First-principles data

Calculations on RbKZrTe3 in C2/m with HSE06 yield a theoretical E_g (direct) of 1.91 eV and a theoretical E_gap with SO coupling of 1.54 eV.
Calculations on Ag₃LiS₈Sc₄ in R3̄m, rhombohedral with HSE06 yield a theoretical E_g (direct) of 2.67 eV.
With HSE06, we obtain for SrLaAlSiO6 in F-43m a theoretical E_g (direct) of 5.94 eV, a theoretical E_gap with SO coupling of 5.94 eV, a mass density of 6.09 g/cm^3 and a ΔE vs. competing phases of 123 meV per atom.
Calculations on CuLiSe₂Sn₂Te in R3m, rhombohedral with HSE06 yield a theoretical E_g (direct) of 0.65 eV and a mass density of 5.76 g/cm^3.